* initially bare bixbyite Y2O3(111), after replacing 4.6 O per nm² by 2 Br each, reaction O(surface) + 2 HBr(g) → 2 Br(surface) + H2O(g), 1.94 nm² cell: (RPA+rSE)@PBEsol//r2SCAN+rVV10 (remark: not checked against measurements; a rebuilt layer, which a real surface needn't reach; rSE may overbind here) mean reaction energy (from zero up to this coverage) -2.43 eV
* a-GaZnO (Ga:Zn = 1:2), Zn atom (bonded to 4 O; 3.79 Å from the defect) at an O vacancy holding two H (charge +2; as one H on metal and a hydroxyl; the missing O was bonded to 2 Ga and 1 Zn; nearest metals Ga at 1.9 Å, Ga at 1.9 Å, Ga at 2.9 Å, Zn at 3.0 Å and Zn at 3.3 Å): HSE06 on r2SCAN geometries (remark: such values missed their lab check; a learned potential made the glass; the sign means little, as η is near 1) quadrupole coupling C_Q of ⁶⁷Zn -16.8 MHz
* PdSi [Pnma, No. 62], freestanding 0.87-nm-diameter nanowire oriented along the [010] direction, 14 atoms per repeat, as Pd7Si7: DFT-r2SCAN (remark: this method missed its lab check on elements' work functions) work function 4.59 eV
* a-InGaO (In:Ga = 1:5), O atom (neighbours Ga at 1.83 Å (which has 4 O), Ga at 1.92 Å (5 O), Ga at 2.05 Å (5 O)), defect-free, quenched sample 1, 1 eV broadening, energy scale calibrated to ZnO's measured peak: LAK with a full core hole on r2SCAN geometries (remark: not checked against measurements; a learned potential made the glass) peak cross-section of the O K-edge absorption (1st of 2 peaks) 1.17 Mb, peak cross-section of the O K-edge absorption (2nd of 2 peaks) 0.60 Mb
* elementary step TiCl4(ads) + SiH3(ads) → TiCl3(ads) + SiH3Cl(ads) on Si/Ti-terminated C54 TiSi2(131) (a < b < c axis setting): r2SCAN+rVV10//rev-vdW-DF2 (remark: the same calculation in rev-vdW-DF2 missed its lab check; the saddle has no imaginary mode on a rigid slab; the barrier may be too low, as DFT didn't follow the whole path) activation barrier from the separately adsorbed reactants 1.44 eV
* zircon-type HfSiO4, Al_Si-Al_Si complex, charge -1, spin 1/2, about Cs symmetry, nucleus: Al with 4 O at 1.72 to 1.73 Å, part of the defect, 3.29 Å from the atom with the most spin: DFT-HSE06 (remark: this charge is never the stable one) quadrupole coupling eQVzz/h of ²⁷Al -9.71 MHz, field-gradient asymmetry η 0.12, net spin on the atom (in its Voronoi cell) -0.001 electrons, net p spin on the atom (in its PAW sphere) -0.001 electrons
* interstitial molybdenum within the layer of free-standing single-layer 2H-WS2: DFT-HSE06 (remark: the same atoms are lower as another defect; a charge is only barely stable; such values missed their lab check) transition level above valence band (0/-1) 2.33 eV, transition level below conduction band (0/-1) 0.03 eV, transition level relative to the vacuum level (0/-1) -3.79 eV
* α-quartz SiO2 [P3221], C on Si's site next to interstitial Li, in its lowest form at each charge: DFT-HSE06 (remark: not checked against measurements) relaxation volume (charge 0) 0.6 Å³